{"compound": "InSb-I", "method": "DFT (PBEsol)", "bulk modulus B_0 [GPa]": 44, "observed": "bulk modulus 47.4 GPa (zincblende)"}